| Crystal | System | Method | Remark | Result |
|---|---|---|---|---|
| reaction Ru(dmbd)(CO)3* + O* → Ru(CH3C(CH2)C(CH2)CH2)(CO)3* + OH* on Ru(10-15) precovered with 5.9 O per nm² | 1.69 nm² cell, dmbd: 2,3-dimethylbutadiene | harmonic transition-state theory on optB88-vdW//rev-vdW-DF2 | the same calculation in rev-vdW-DF2 missed its lab check on clean surfaces' barriers; the search may have missed a lower arrangement of the layer; may be too fast, as any rise to the separated fragments isn't counted | log10 k_fwd (s⁻¹ per site, unit coverages) at 200 °C -2.6; log10 k_fwd (s⁻¹ per site, unit coverages) at 300 °C 0.1; log10 k_fwd (s⁻¹ per site, unit coverages) at 400 °C 2.0 |
| the reaction CH3OH* + F* → CH3O* + HF* on Mo(321) precovered with 10.8 F per nm² | 1.11 nm² cell | harmonic transition-state theory on RPBE//rev-vdW-DF2 | - | log10 k_fwd (s⁻¹ per site, unit coverages) at 200 °C 10.2; log10 k_fwd (s⁻¹ per site, unit coverages) at 300 °C 10.7; log10 k_fwd (s⁻¹ per site, unit coverages) at 400 °C 11.1; base-10 logarithm of the per-site reverse rate constant in s⁻¹ at 300 °C and unit coverages 8.3 |
| the reaction C6H6* + O* → cyclo[CCHCHCHCHCH]* + OH* on Ir(100) | - | harmonic transition-state theory on RPBE//rev-vdW-DF2 | - | log10 k_fwd (s⁻¹ per site, unit coverages) at 200 °C 0.7; log10 k_fwd (s⁻¹ per site, unit coverages) at 300 °C 2.7; log10 k_fwd (s⁻¹ per site, unit coverages) at 400 °C 4.1; base-10 logarithm of the per-site reverse rate constant in s⁻¹ at 300 °C and unit coverages 8.4 |
| CoH(PF3)4* → Co(PF3)4* + H* on Cl-precovered, Si-terminated CoSi2(111) (5.4 Cl/nm²) | 1.49 nm² cell | harmonic transition-state theory on rev-vdW-DF2 | this method missed its lab check on clean surfaces' barriers; only an estimate, as no saddle converged; may be too fast, as any rise to the separated fragments isn't counted | decadic logarithm of the forward rate coefficient in s⁻¹ at 200 °C 5.6; decadic logarithm of the forward rate coefficient in s⁻¹ at 300 °C 6.8; decadic logarithm of the forward rate coefficient in s⁻¹ at 400 °C 7.7; decadic logarithm of the reactive sticking coefficient at 300 °C in the absence of blocking by the layer -4.7 |